Q: What does r2SCAN+rVV10 give for Ba3SiO (R-3) (remark: the magnetic order is undecided)?
A: The largest atomic moment is 0.22 μB, the magnetisation is 0.00 T, the size of the spin polarisation at Fermi level is 0.00 % and the lead of parallel spins over the best other order is -1 meV per magnetic atom.

Q: What does DFT-r2SCAN give for MoCoIr2 intermetallic (Cmcm)?
A: The largest atomic moment is 1.60 μB, the magnetisation is 0.00 T, the size of the spin polarisation at Fermi level is 0.00 % and the lead of parallel spins over the best other order is -54 meV per magnetic atom.